Calculated properties

r²SCAN ΔSCF on r²SCAN+rVV10 geometries predicts that a surface Si atom (bonded to 3 N, and to F of the adsorbate; 0.2 Å below the adsorbate-free surface's top heavy atom; Si-N 1.72 to 1.78 Å, Si-adsorbate F 1.56 Å) beside reacted SF6 (split into F2S (on N) and 4 × F (on Si)) on pristine (0001) facet of β-phase Si3N4 (surface coverage 0.67 nm⁻²) (remark: its lab check passed, but had no case like this; the surface is metastable, as it has a lower form; other products may be lower) has a Si 2p3/2 core ionization energy (relative to the vacuum level of the surface with no adsorbate, calibrated using one experimental peak) of 108.09 eV, a ΔBE(Si 2p3/2) vs. the substrate peak of 1.28 eV, an initial-state contribution to the Si 2p3/2 core-level shift relative to the substrate peak of 1.00 eV and a core-hole screening contribution to the Si 2p3/2 BE shift relative to the substrate signal of 0.28 eV.